Calculated properties

formula & system & theory & remark & isotropic ¹⁷⁷Hf hyperfine coupling a [MHz] & axial ¹⁷⁷Hf hyperfine coupling b (A∥ = a + 2b) [MHz] \\
\hline
monoclinic hafnium dioxide & Si–W defect pair (Si$_{Hf}$–W$_{Hf}$), charge +1, spin 1/2, about C1 symmetry, nucleus: Hf with 7 O at 2.07 to 2.24 Å, 3.47 Å from the atom with the most spin & HSE06 hybrid DFT & hardly checked against measurements for such a metal; the isotropic part lacks core polarization & 9.80 & 0.57 \\